[PET-OMAD-S (machine-learned potential)] cubic Au1 Cu1 Ga1 Sc1 [F-43m], (110) surface plane, 8.9 Å thick layer: surface energy = 1.27 J/m²
[OFR2] tetragonal Ba2 O4 Sc1 [I4/mmm], (001) surface plane, 19.8 Å thick layer (remark: doubtful: it includes the strain energy of another functional's geometry): surface energy = 0.56 J/m²